First-principles data

Formula; System; Method; Remark; Result
pristine (111) facet of Al; ordered monolayer of the amine C10H6F17N (R-NH2 → RNH2*, R = 1H,1H,2H,2H-perfluorodecyl), 3.63 molecules per nm², 1 per cell; rev-vdW-DF2; -; "number of gauche defects in the tails 0 per cell; mean number of surface anchoring bonds 1 per molecule; d(N_mol–Al_surf) 2.14 Å"
bare Pt(111); ordered monolayer of the alcohol C10H5F17O (R-OH → RO* + ½ H2, R = 1H,1H,2H,2H-perfluorodecyl), 2.5 molecules per nm², 1 per cell; rev-vdW-DF2; -; "number of gauche defects in the tails 0 per cell; mean number of surface anchoring bonds 1 per molecule; d(O_mol–Pt_surf) 2.00 Å"
pristine (111) facet of Ni; ordered monolayer of the thiol C11H22S (R-SH → RS* + ½ H2, R = undec-10-enyl), 4.81 molecules per nm², 1 per cell; rev-vdW-DF2; -; "number of gauche defects in the tails 0 per cell; mean number of surface anchoring bonds 3 per molecule; bond length ⟨r(S_mol–Ni_surf)⟩ 2.19 Å"
pristine (0001) facet of Re; ordered monolayer of the thiol C12H26S (R-SH → RS* + ½ H2, R = dodecyl), 3.81 molecules per nm², 1 per cell; rev-vdW-DF2; -; "number of gauche defects in the tails 0 per cell; mean number of surface anchoring bonds 3 per molecule; bond length ⟨r(S_mol–Re_surf)⟩ 2.59 Å"
bare rutile SnO2(110); ordered monolayer of the thiol C11H24S (R-SH → RS* + H*, R = undecyl, H* on a surface anion), 4.66 molecules per nm², 2 per cell; rev-vdW-DF2; sensitive to the slab's thickness; "number of gauche defects in the tails 0 per cell; mean number of surface anchoring bonds 1 per molecule; bond length ⟨r(S_mol–Sn_surf)⟩ 2.55 Å"
4H-SiC(0001), with one OH on each top Si atom; ordered monolayer of the aminosilane C15H35NSi (O-H* + R-SiMe2(NMe2) → O-SiMe2R* + HNMe2, R = undecyl), 2.44 molecules per nm², 1 per cell; rev-vdW-DF2; on the hexagonally stacked one of this polytype's two terraces; "number of gauche defects in the tails 0 per cell; mean number of surface anchoring bonds 1 per molecule; d(Si_mol–O_surf) 1.68 Å"
adsorbate-free ZrN(100); ordered monolayer of the carboxylic acid C9H18O2 (R-COOH → RCOO* + ½ H2, R = octyl), 3.18 molecules per nm², 1 per cell; rev-vdW-DF2; -; "number of gauche defects in the tails 0 per cell; mean number of surface anchoring bonds 2 per molecule; bond length ⟨r(O_mol–Zr_surf)⟩ 2.21 Å"
bare wurtzite ZnO(10-10); ordered monolayer of the phosphonic acid C11H23O3P (R-PO(OH)2 → RPO3H* + H*, R = undec-10-enyl, H* on a surface anion), 2.39 molecules per nm², 2 per cell; rev-vdW-DF2; protons moved, so the layer isn't quite the equation's product; "number of gauche defects in the tails 0 per cell; mean number of surface anchoring bonds 2 per molecule; bond length ⟨r(O_mol–Zn_surf)⟩ 1.94 Å"
bare NiAl(110); ordered monolayer of the alkyne C14H26 (R-C≡CH → RCC* + ½ H2, R = dodecyl), 3.46 molecules per nm², 2 per cell; rev-vdW-DF2; -; "number of gauche defects in the tails 0 per cell; mean number of surface anchoring bonds 5.5 per molecule; bond length ⟨r(C_mol–Al_surf)⟩ 2.17 Å; bond length ⟨r(C_mol–Ni_surf)⟩ 2.07 Å"
adsorbate-free AlN(10-10); ordered monolayer of the sulfonic acid C12H26O3S (R-SO3H → RSO3* + H*, R = dodecyl, H* on a surface anion), 3.24 molecules per nm², 1 per cell; rev-vdW-DF2; -; "number of gauche defects in the tails 0 per cell; mean number of surface anchoring bonds 2 per molecule; bond length ⟨r(O_mol–Al_surf)⟩ 1.89 Å"
bare hexagonal La2O3(0001); ordered monolayer of the carboxylic acid C19H38O2 (R-COOH → RCOO* + H*, R = octadecyl, H* on a surface anion), 2.99 molecules per nm², 2 per cell; rev-vdW-DF2; includes a rearrangement of the surface; "number of gauche defects in the tails 0 per cell; mean number of surface anchoring bonds 4 per molecule; bond length ⟨r(O_mol–La_surf)⟩ 2.79 Å"